Computed values

* CoSi2 (Fm-3m), free-standing 1.12 nm thick (111) film, 11 atomic layers, both faces Si-terminated and cut 1.53 Å above the next Si layer: PBEsol on rescaled r²SCAN geometries electronic density of states at the Fermi energy, N(EF) 0.447 states/(eV atom)
* cubic AlCo (Pm-3m, No. 221), freestanding 3.99-nm-thick (110)-oriented thin film, 20 atomic layers: RPBE on rescaled PBEsol geometries electronic density of states at the Fermi energy, N(EF) 0.394 states/(eV atom)